| Formula | Space group | System | Functional | Magnetic moment per atom [μB/atom] |
|---|---|---|---|---|
| CoPt3 | R-3m | (11-20) slab, 4.1-Å-thick slab | HSE06 hybrid DFT | 1.02 |